amorphous HfO₂ with 6.7 OH per 100 Å² of surface, reaction InCp → In* + C5H5* (InCp = (cyclopentadienyl)indium), supercell area 1.19 nm², p_gas = 10 Pa; transition-state theory on rev-vdW-DF2//r2SCAN+rVV10 (remark: this method missed its lab check on sticking probabilities; one patch of a glass that a learned potential made; with estimated vibrations); log10 of the rate constant of the reaction from the adsorbed state in s⁻¹ (250 °C) 6.4